First-principles data

r2SCAN with a full core hole run on amorphous phase of In-Ga-Zn-O with 1:3:6 cation stoichiometry, O atom (neighbours Ga at 1.81 Å (which has 4 O), Zn at 1.90 Å (4 O), Zn at 1.97 Å (4 O); 2.46 Å from the defect) at an O vacancy (charge 0; the missing O was bonded to 2 Ga and 2 Zn; nearest metals Ga at 1.5 Å, Zn at 1.6 Å, Zn at 2.3 Å, Ga at 2.7 Å and Ga at 3.5 Å) (remark: such values missed their lab check; a learned potential made the glass) finished: O K-edge absorption onset shift relative to the same atom without the defect = -0.32 eV, O K-edge absorption centroid shift relative to the same atom without the defect = -0.13 eV
r2SCAN ΔSCF run on amorphous phase of In-Ga-Zn-O with 1:3:2 cation stoichiometry, quenched structure 8, no defects (remark: such values missed their lab check; a learned potential made the glass) finished: Δ[EB(O 1s) − EB(In 3d)] (mean binding energies, relative to crystalline In2O3) = 0.35 eV, shift of the average ΔBE (O 1s − Ga 2p) from its value in crystalline β-Ga2O3 = -0.09 eV, Δ[EB(O 1s) − EB(Zn 2p)] (mean binding energies, relative to crystalline ZnO) = -0.23 eV
r2SCAN+rVV10//rev-vdW-DF2 run on conversion of adsorbed CHCHCCHCH and adsorbed oxygen into adsorbed CHCHCCHC and adsorbed OH on Rh(100) (remark: not checked against measurements) finished: energy change of the surface reaction, each species adsorbed on its own = 0.33 eV
DFT-HSE06 run on HfZrO4 [Pc], Mg on Hf's site next to interstitial H, net spin 1 μB at charge 0 and 0 μB at charge -1, in a metastable form at charge -1 (remark: one charge is never the lowest (negative U); such values missed their lab check) finished: effective vibrational energy ħΩ of the charge 0 state along the 0/-1 configuration coordinate = 33 meV, lattice relaxation energy in charge state -1, starting from the relaxed structure of charge state 0 = 1.45 eV, SHR in charge state -1, from the geometry of charge state 0 = 34, effective vibrational energy ħΩ of the charge -1 state along the 0/-1 configuration coordinate = 39 meV, emission FWHM at 0 K for electron capture in charge state 0 = 0.59 eV
DFT-r2SCAN run on InGaZnO4 (amorphous, quench rate = 3 K/ps), O atom (bonded to 4 In; 2.98 Å from the defect) at an O vacancy holding one H (charge -1; as H on metal; the missing O was bonded to 2 In and 1 Zn; nearest metals In at 1.8 Å, In at 1.9 Å, Zn at 2.2 Å, Ga at 3.3 Å and Zn at 3.5 Å) (remark: not checked against measurements; a learned potential made the glass; it may ionize in a larger cell; metals trap two of the electrons, and in HSE06 such forms are almost never as stable as charge +1; without the cell's charged background, about 0.2 eV higher per unit of positive charge; with the core hole its sign may differ) finished: initial-state O 1s core-level binding energy shift relative to the O average in the defect-free film = -0.37 eV, O 1s BE shift (initial state only, same atom, defective minus pristine) = -0.40 eV
LAK with a full core hole on r2SCAN geometries run on amorphous In-Ga-O with In:Ga = 1:1, O atom (neighbours Ga at 1.84 Å (which has 4 O), Ga at 1.88 Å (3 O), In at 2.17 Å (6 O); 2.49 Å from the defect) at an O vacancy (charge 0; the missing O was bonded to 1 In and 2 Ga; nearest metals Ga at 1.5 Å, In at 1.6 Å, Ga at 2.6 Å, Ga at 3.3 Å and In at 3.4 Å) (remark: such values missed their lab check; a learned potential made the glass) finished: O K-edge absorption onset shift relative to the same atom without the defect = -0.32 eV, O K-edge absorption centroid shift relative to the same atom without the defect = -0.19 eV
PBEsol on r2SCAN geometries run on amorphous Ni60Nb40 with one added K atom, inserted into the largest voids, then relaxed, average over sites (remark: not checked against measurements; a learned potential made the glass) finished: heat of solution relative to bulk K = 5.02 eV, saddle-point solution energy of the lowest-barrier hop vs. bulk K = 6.64 eV
DFT-HSE06 run on tetragonal (P42/nmc) HfO2 with Sc on 9.38% of the cation sites and V on 9.38% of the cation sites, stress-free, one quasi-random Hf26Sc3V3O64 cell (remark: not checked against measurements; the tetragonal cell is distorted, and is tetragonal only on average) finished: smallest pseudocubic lattice constant = 5.019 Å, second-longest pseudocubic lattice parameter = 5.083 Å, longest pseudocubic lattice constant = 5.215 Å
r2SCAN+rVV10 run on SiMe3(NMe2) adsorbed on fluorinated α-Al2O3(0001), with 5.1 terminal F and 5.1 bridging F per nm², coverage 0.73 × 10¹⁴ cm⁻², molecular state (remark: a bond of the surface opens) finished: deformation energy of the substrate = 1.94 eV, energy cost of distorting the adsorbate from its free geometry to its adsorbed geometry = 0.47 eV, interaction energy (E_int) of the distorted fragments, adsorbate and surface = -4.07 eV, Ec^nl contribution to E_ads = -0.57 eV
r2SCAN+rVV10//rev-vdW-DF2 run on dissociation of adsorbed CH2C(CH2)NH into CH2C(CH2)N* and H* on Al-terminated NiAl(100) (remark: not checked against measurements) finished: energy change of the surface reaction, each species adsorbed on its own = -0.65 eV
LAK on r2SCAN geometries run on amorphous phase of In-Ga-Zn-O with 2:1:3 cation stoichiometry, Zn atom (bonded to 5 O; 2.81 Å from the defect) at interstitial H (charge +1; as a hydroxyl; nearest metals In at 2.7 Å, In at 2.8 Å, Zn at 2.8 Å, Zn at 2.8 Å and Ga at 3.1 Å) (remark: such values missed their lab check; a learned potential made the glass; includes a lasting rearrangement of the glass) finished: zinc-67 quadrupolar coupling C_Q = -24.3 MHz
LAK on r2SCAN geometries run on amorphous Ga-Zn oxide (Ga:Zn = 2:1), O atom (neighbours Ga at 1.93 Å (which has 4 O), Ga at 1.97 Å (5 O), Ga at 1.99 Å (3 O), Zn at 2.07 Å (4 O); 3.2 Å from the defect) at an O vacancy holding one H (charge 0; as H on metal; the missing O was bonded to 3 Ga; nearest metals Ga at 1.7 Å, Ga at 2.0 Å, Ga at 2.0 Å, Zn at 3.5 Å and Ga at 3.5 Å) (remark: a learned potential made the glass; this form is never the stable one in HSE06) finished: s contribution to the local spin moment in the PAW sphere = 0.006 electrons, spin-up minus spin-down p occupancy of the atom's PAW sphere = 0.036 electrons
r2SCAN+rVV10//rev-vdW-DF2 run on CH3CH2OH* → CH3CHOH* + H* on Ir(111) at an hfac precoverage of 1.9 nm⁻², 1.61 nm² cell, hfac: hexafluoroacetylacetonate (remark: the same calculation in rev-vdW-DF2 missed its lab check on clean surfaces' barriers; the barrier may be too high, as the path starts above the reactants' lowest state; the clean surface's cell may differ in width) finished: transition-state destabilization relative to the clean surface, both energies referenced to the gas (positive = less stable) = -0.06 eV
RPBE ΔSCF on r2SCAN+rVV10 geometries run on clean Cu(100), surface Cu atom (bonded to 8 Cu, and to Cl of the adsorbate; level with the adsorbate-free surface's top heavy atom; one of 6 alike) beside the adsorbed product of the step WCl5 → WCl4* + Cl*, surface coverage 0.99 nm⁻² (remark: its lab check passed, but had no case like this; may be in another magnetic state; the product may have lower forms) finished: Cu 2p3/2 core-level binding energy relative to EF (calibrated against one experimental peak) = 932.35 eV, Cu 2p3/2 BE shift from the substrate signal = -0.46 eV
DFT-PBEsol run on perfect-crystal RuAl (CsCl structure type), tension normal to (111) at 0 K, lateral lattice fixed, no shear, smallest cell so no slip is possible, tensile stress positive finished: normal stress under 0% tensile strain = -0.1 GPa, normal stress under 3% tensile strain = 10.4 GPa, normal stress under 6% tensile strain = 18.1 GPa, normal stress under 9% tensile strain = 23.7 GPa, normal stress under 12% tensile strain = 27.6 GPa, normal stress under 15% tensile strain = 30.1 GPa
DFT-r2SCAN run on amorphous Ga-Zn-O with Ga:Zn = 5:1, Ga atom (bonded to 4 O; 2.93 Å from the defect) at an O vacancy (charge +2; the missing O was bonded to 2 Ga and 1 Zn; nearest metals Ga at 2.1 Å, Ga at 2.5 Å, Zn at 2.6 Å, Ga at 2.9 Å and Ga at 3.3 Å) (remark: not checked against measurements; a learned potential made the glass; includes a lasting rearrangement of the glass; without the cell's charged background, about 0.2 eV higher per unit of positive charge; with the core hole its sign may differ) finished: initial-state Ga 1s core-level binding energy shift relative to the Ga average in the defect-free film = -0.13 eV, Ga 1s BE shift (initial state only, same atom, defective minus pristine) = -0.20 eV
DFT-r2SCAN run on La/F co-substituted polar orthorhombic HfO2, La at 12.5% of the cation sublattice and F at 6.25% of the anion sublattice, fully relaxed, single Hf28La4O60F4 SQS (remark: not checked against measurements) finished: Hill average of the bulk modulus, KH = 197 GPa, isotropic aggregate shear modulus, (GV + GR)/2 = 95 GPa
DFT-HSE06 run on hexagonal La2O3 [P-3m1], Ge on La's site, net spin 1 μB at charge -2 and 0 μB at charge -3 (remark: one charge is never the lowest (negative U); it has rearranged away from the named sites; such barriers missed their lab check, and real ones can be far lower) finished: electron capture barrier Eb (classical, CCD, initial charge state q = -2) = 0.00 eV, Marcus barrier for electron capture in charge state -2 = 0.01 eV
r2SCAN with HSE06 band edges run on Al8SbAs7 [#216], Ag substitutional on Al, ordered-alloy host, Wyckoff position 16e, coordinated by 4 As atoms (mean bond length 2.48 Å), growth limit most favourable to the defect, Δμ(Ag) = 0 eV, Δμ(Al) = -0.54 eV vs. the elemental phases (remark: not checked against measurements) finished: charge-state -2 formation energy (EF at the VB maximum) = 3.98 eV
rev-vdW-DF2//r2SCAN+rVV10 run on CO2 adsorbed on Ge(100)-(2×1), with one OH and one H on each dimer, and every OH on the same side of the row, coverage 0.78 per nm², intact (remark: not checked against measurements) finished: energy of adsorption, negative when adsorption is favorable = -0.27 eV
RPBE//rev-vdW-DF2 run on decomposition HCOOH* → HCO* + OH* at 1.8 (Cp) nm⁻² precoverage on Ru(10-15), cell cross-section 1.69 nm^2 (remark: the clean surface's cell may differ in width) finished: transition-state destabilization relative to the clean surface, both energies referenced to the gas (positive = less stable) = 0.24 eV
r2SCAN+rVV10 run on glassy GeS2, reaction Ge-S + H2 → Ge-H + H-S of one molecule with one Ge-S bond, at one typical 2.26 Å bond of the attacked GeS4 unit, leaving S shared by 2 Ge with a bond angle of 82°, transition-state values (remark: a learned potential made the glass) finished: imaginary wavenumber ν̃‡ with the spectator glass atoms fixed = 427 1/cm, d(Ge–S) between the attacked and leaving atoms = 3.45 Å, Ge–H distance (attacked atom to the molecule's attacking atom) = 2.23 Å, internuclear distance r between the attacking and transferred H atoms of the molecule = 0.78 Å, leaving S–transferred H separation = 2.25 Å
HSE06 on r2SCAN geometries run on amorphous phase of In-Ga-Zn-O with 1:2:1 cation stoichiometry, In atom (bonded to 5 O; to 6 O without the defect; 3.41 Å from the defect) at an O vacancy holding one H (charge -1; as H on metal; the missing O was bonded to 1 In and 2 Ga; nearest metals Ga at 1.7 Å, Ga at 2.1 Å, Ga at 2.5 Å, In at 3.2 Å and In at 3.4 Å) (remark: such values missed their lab check, which had only other elements; a learned potential made the glass; metals trap two of the electrons, and in HSE06 such forms are almost never as stable as charge +1; includes a lasting rearrangement of the glass) finished: ¹¹⁵In quadrupolar coupling constant C_Q = 270 MHz
DFT-r2SCAN run on MgO (magnesium oxide) [#225], Co substitutional on Mg, net magnetization 0 μB (q = +1), 1 μB (q = 0), metastable geometry for q = 0 (remark: the spin is unsure; a lower electronic state was found) finished: mass-weighted atomic displacement between the relaxed +1 and 0 charge states = 1.42 amu^½ Å, maximum displacement of any atom between the q = +1 and q = 0 geometries = 0.16 Å